Simulation summary

crystal  space group  case  functional  result  lab value
ScNi4B  #191  -  DFT-r2SCAN  average volume per atom 11.4 Å3/atom  -
rhombohedral lanthanum iron oxide  -  -  DFT-r2SCAN  mass density 6.67 g/cm^3; decomposition energy ΔEd (compound minus competing phases) 6 meV per atom; cohesive energy (E_coh) 6.21 eV per atom  LaFeO3 (perovskite, Pnma): density 6.631 g/cm³ (from unit-cell volume)
rutile-type iron difluoride  -  -  r2SCAN+U  mass density 4.24 g/cm^3; decomposition energy ΔEd (compound minus competing phases) -193 meV per atom  density 4.28 g/cm³ (rutile)
CsFe2AsS  #107  -  DFT-r2SCAN  lattice mismatch strain on Fe(001) (best symmetry-preserving match) 2.2 %; minimum matching area on Fe(001) within 2% lattice mismatch 140 Å²; epitaxial strain on Fe(001) (best simple match) 2.2 %  -
MnBe  Pm-3m  compare: mixture  PBEsol against the same mixture  PBEsol decomposition energy ΔE_decomp (compound minus competing-phase mixture) 141 meV per atom  -
K2MnCl6 (potassium hexachloromanganate(IV))  #225  -  r2SCAN+U  formation energy from the elements -1.62 eV per atom  -
VMn  #221  -  DFT-PBEsol  net magnetization 0.00 μ_B/atom  -
Mn5Ir2PtTe2  #129  -  DFT-r2SCAN  average volume per atom 19.5 Å3/atom  -